First-principles data

| Formula | Symmetry | Case | Method | Remark | Result | measured |
|---|---|---|---|---|---|---|
| 4H-silicon carbide | - | B–C complex (B$_\text{Si}$–C$_\text{i}$), 4H polytype, charge +1, on the Si site with 4 C at 1.88 to 1.89 Å, atom: B with 3 C at 1.46 to 1.57 Å, part of the defect | r2SCAN ΔSCF | such values missed their lab check, which had only other elements | B 1s XPS chemical shift vs. B on the Si site (q = -1) 0.75 eV; initial-state contribution to the B 1s core-level shift relative to substitutional B on the Si site in charge state -1 0.45 eV; core-hole screening contribution to the B 1s binding-energy shift with respect to substitutional B_Si with charge -1 0.30 eV | - |
| Al$_{3}$Ta (tantalum trialuminide) | I4/mmm | (211) surface, outer planes as cut: Ta/Al/Al/Al at depths of 0.0/0.4/0.8/1.3 Å, axes: 3.8 × 3.8 × 8.6 Å | RPBE//rev-vdW-DF2 | not checked against measurements | workfunction 3.63 eV | Al3Ta (phase not stated): work function 3 eV (1500 K, approximate) |
| gas-phase reaction Al(acnac)3 → Al(acnac)2 + acnac | - | acnac: 4-methylamino-3-penten-2-onato | a collision-limit estimate on PBE0-D3(BJ) | not checked against measurements | log10 k$_{∞}$ (s⁻¹), upper bound, 200 °C -18.6; log10 k$_{∞}$ (s⁻¹), upper bound, 300 °C -11.4; log10 k$_{∞}$ (s⁻¹), upper bound, 400 °C -6.4 | - |
| C_O in orthorhombic Hf$_{0.5}$Zr$_{0.5}$O$_{2}$ between TiN(111) electrodes with 5.6 extra O per nm² | - | 1.4 Å from the electrode's outer plane at interface 1, at a site bonded to 2 Hf + 3 Ti, 6.3×10¹³ per cm² | LAK | one site in one model; the oxide holds a little charge at the Fermi level; only its sign was checked against measurements | electron barrier shift (positive for an increase in effective work function) 0.15 eV | - |
| Hf$_{0.5}$Zr$_{0.5}$O$_{2}$ (polar orthorhombic Pca2₁) doped with Lu on 6.25% of the cation sublattice and charge-balanced by vacancies on 1.56% of O sites | - | (111) film at -2% biaxial strain, one quasi-random Hf15Zr15Lu2O63 cell, single domain, axis 1 the long one and 3 along the polarization as counted from fluorite | r2SCAN+rVV10 | not checked against measurements | piezoelectric constant e$_{33}$ -1.73 C/m²; piezoelectric constant e$_{31}$ -0.83 C/m²; piezoelectric constant e$_{32}$ -1.62 C/m²; piezoelectric constant e$_{15}$ -0.08 C/m²; piezoelectric constant e$_{24}$ 0.72 C/m² | - |
| InP(110) + 8.2 H/nm² (adsorbed on the bare surface) | - | removal of one surface atom as InH(g), 1.47 nm² cell | RPBE//r2SCAN+rVV10 | not checked against measurements; an upper bound | E$_{rem}$, lowest value among the sites found, any ligands sourced from the surface 2.98 eV | - |
| unsupported (011) nanosheet comprising 12 cationic layers of antipolar Pbca-ZrO$_{2}$ | - | indexed on a 10.1 × 5.3 × 5.1 Å cell, bare | r2SCAN+rVV10 | this method missed its lab check | cation interlayer relaxation Δd_1,2 vs. bulk (counted from the surface inward, top and bottom averaged) -10.1 %; cation interlayer relaxation Δd_2,3 vs. bulk (counted from the surface inward, top and bottom averaged) 3.2 %; cation interlayer relaxation Δd_3,4 vs. bulk (counted from the surface inward, top and bottom averaged) 0.0 %; cation interlayer relaxation Δd_4,5 vs. bulk (counted from the surface inward, top and bottom averaged) 0.1 %; cation interlayer relaxation Δd_5,6 vs. bulk (counted from the surface inward, top and bottom averaged) -0.3 %; cation interlayer relaxation Δd_6,7 vs. bulk (counted from the surface inward, top and bottom averaged) 0.2 % | - |
| Ti-doped t-ZrO$_{2}$ (P42/nmc, 6.25% Ti on cation sites) | - | clamped to the polar phase's (001) plane at -2% biaxial strain, in its own lowest orientation, one quasi-random Zr30Ti2O64 cell | DFT-PBEsol | the same calculation in r2SCAN+rVV10 missed its lab check | mean strain-clamped static permittivity, electronic plus ionic 42.2; out-of-plane static dielectric constant at fixed strain, with the fourfold axis along the film normal 20.0; smallest principal component of the clamped static dielectric tensor 20.0; intermediate principal component of the static permittivity tensor (clamped) 48.2; maximum principal static dielectric constant, strain-clamped 58.5 | - |
| SiCl$_{2}$I$_{2}$/t-MoSi$_{2}$(112) (Si-terminated) | - | - | rev-vdW-DF2 | this method missed its lab check on binding energies; an adsorbate has partly split | ΔG$_{ads}$ (harmonic approximation, 200 °C, 10 Pa) 0.29 eV; ΔG$_{ads}$ (harmonic approximation, 300 °C, 10 Pa) 0.53 eV; ΔG$_{ads}$ (harmonic approximation, 400 °C, 10 Pa) 0.78 eV | - |
| aqueous conversion of [Co(S2O3)(H2O)5] (octahedral, quartet, ligand bound by 1 S) to [Co(S2O3)(H2O)3] (trigonal bipyramidal, quartet, ligand bound by 1 S and 1 sulfuryl O) | - | balanced by liquid water; ligand, in any protonation state: thiosulfate | PBE0-D3(BJ)/SMD//B3LYP-D4 with no outer waters | not checked against measurements | standard Gibbs energy change (ΔG°, 25 °C) 4.1 kJ mol⁻¹ | - |
| SiH2(NEt2)2 adsorbed on β-Si3N4(0001) with 6.0 NH2 and 6.0 NH per nm² | - | coverage 0.67 per nm², intact | rev-vdW-DF2//r2SCAN+rVV10 | not checked against measurements | electronic adsorption energy ΔE$_{ads}$, exothermic negative -0.62 eV | - |
| gas-phase EI fragmentation CH$_{2}$SH + e⁻ → [H$_{2}$CS]⁺ + H + 2e⁻ | - | parent molecule: sulfanylmethyl radical | B2GP-PLYP-D3(BJ)//ωB97X-D3(BJ) | not checked against measurements | thermochemical threshold E$_{th}$(0 K) 11.06 eV | - |